DFT results

Crystal	System	Functional	Remark	Rigid-band blue shift of the absorption edge of the undoped host at the same hole density [eV]	Optical effective mass m*_opt (undoped host, rigid bands, same hole concentration) [mₑ]	Unscreened Drude plasma frequency of the pure host with equivalent rigid-band hole doping [eV]
heavily doped GaSb (F-43m) with 3.12% substitution of Ga by Zn ([Zn] = 5.5×10²⁰ cm⁻³)	ordered neutral dopants, r2SCAN+rVV10 lattice parameters of the pristine host, spin-orbit coupling neglected	LAK on r2SCAN geometries	the same calculation in HSE06 missed its lab check	0.471	0.325	1.53